Calculations on GeSbBr$_8$ [P$\bar{1}$] with r2SCAN+rVV10 yield a formation energy per atom of -0.55 eV/atom.
With r²SCAN, we obtain for Sc$_2$MoMn$_6$ [I4$_1$/amd] a formation energy per atom of -0.01 eV/atom.
Calculations on LiInAlSi$_2$N$_5$ [P2$_1$] with HSE yield a formation energy per atom of -1.00 eV/atom.
With LDA, we obtain for Ti$_5$Cu [Fd$\bar{3}$m] a formation energy per atom of 0.09 eV/atom.
With r²SCAN, we obtain for Y$_2$Si$_5$ [Cmcm] (non-spin-polarized) a formation energy per atom of -0.49 eV/atom.
With GGA-PBEsol, we obtain for CoTiN [P4/nmm] a formation energy per atom of -1.17 eV/atom.
With r²SCAN, we obtain for GeIr2O5 [P21/c] a formation energy per atom of -1.12 eV/atom.
With r2SCAN+rVV10, we obtain for Sn$_3$O$_4$ [C2/m] a formation energy per atom of -1.59 eV/atom.
Calculations on ZrNb$_2$O$_7$ [P2/c] with r2SCAN+rVV10 yield a formation energy per atom of -3.14 eV/atom.
Calculations on Li6Mn2ON2S [P-1] with r²SCAN yield a formation energy per atom of -1.10 eV/atom.
With r²SCAN, we obtain for Ta$_3$Ni$_2$Ga [P2/m] a formation energy per atom of -0.33 eV/atom.
Calculations on La$_2$V$_5$Sb$_3$ [R$\bar{3}$m] with r2SCAN+rVV10 yield a formation energy per atom of -0.67 eV/atom.
Calculations on AuSbF$_2$ [Cmcm] with r²SCAN yield a formation energy per atom of -1.46 eV/atom.
With r²SCAN, we obtain for CaNiAu$_5$As$_3$ [Pmn2$_1$] a formation energy per atom of -0.32 eV/atom.
With r²SCAN, we obtain for Ca$_2$La$_2$O$_5$ [I4/mmm] a formation energy per atom of -3.27 eV/atom.
With r²SCAN, we obtain for NbN [P$\bar{6}$2m] a formation energy per atom of -1.34 eV/atom. In experiments on NbN (phase not stated), the formation enthalpy is -237.7 kJ/mol (298 K).
Calculations on GeWO$_5$ [P2$_1$/c] with r2SCAN+rVV10 yield a formation energy per atom of -2.09 eV/atom.
With r²SCAN, we obtain for Y$_2$MgO$_4$ [P2$_1$/m] a formation energy per atom of -3.53 eV/atom.
With HSE, we obtain for La$_2$Mn$_2$ThP$_2$O$_4$ [I4/mmm] a formation energy per atom of -2.66 eV/atom.
Calculations on GeSiSe$_4$ [P2$_1$] with r2SCAN+rVV10 yield a formation energy per atom of -0.40 eV/atom.
Calculations on PtWCl$_6$ [P$\bar{1}$] with HSE06+D3 yield a formation energy per atom of -0.78 eV/atom.
With r2SCAN+U, we obtain for MgMnFe$_4$O$_8$ [R3m] a formation energy per atom of -1.92 eV/atom.
Calculations on Ba$_2$Fe$_6$O$_{11}$ [P321] with r2SCAN+U yield a formation energy per atom of -1.97 eV/atom.
Calculations on α-GeTe [R3m] with vdW-DF-cx yield a formation energy per atom of -0.10 eV/atom. In experiments on it, the formation enthalpy is -7.8 kcal/mol (298 K).
With r²SCAN, we obtain for Ga2Ge3N4 [P1] a formation energy per atom of -0.18 eV/atom.
With r2SCAN+rVV10, we obtain for LaBiZnO$_4$ [P2$_1$/m] a formation energy per atom of -2.17 eV/atom.
Calculations on B2O3 [Cc] with r²SCAN yield a formation energy per atom of -2.46 eV/atom. In experiments on B2O3 (phase not stated), the formation enthalpy is -1273 kJ/mol (298 K).
With r2SCAN+rVV10, we obtain for ThSe$_2$ [Pnma] a formation energy per atom of -2.04 eV/atom.
Calculations on LiFe$_3$Al$_4$ [I4/mmm] with GGA-PBEsol yield a formation energy per atom of -0.28 eV/atom.
With GGA-PBEsol, we obtain for YZrCo$_4$ [F$\bar{4}$3m] a formation energy per atom of -0.25 eV/atom.
With r²SCAN, we obtain for W$_9$C [Amm2] a formation energy per atom of 0.03 eV/atom.
With GGA-PBEsol, we obtain for Sc$_6$Ga$_2$BC [Fm$\bar{3}$m] a formation energy per atom of -0.52 eV/atom.